First-principles data

B3LYP-D4/C-PCM gives the third transition state in the aqueous cleavage of the W-O bond of WO2(OH)-OWO2OH (a cluster model of WO3) by oxalic acid (3 further explicit waters, etchant at 1 mol/L, a path on which the metal first binds the new group; at this point: W-O breaks) a tungsten–oxygen separation along the bond to the leaving group of 3.028 Å and a magnitude of the imaginary wavenumber of 51 cm⁻¹.
ωB97X-D3(BJ) gives the homogeneous gas-phase protolytic reaction between WO(OH)3Cl and H2O producing WO(OH)4 and HCl a r_W–O (new bond in product 1) of 1.90 Å, a Mayer bond index for the W-O bond formed in the first product of 1.10, a W Hirshfeld charge (first product) of 0.90 e, a r_H–Cl (new bond in product 2) of 1.28 Å and a MBO(H–Cl) for the new bond in the second product of 0.99.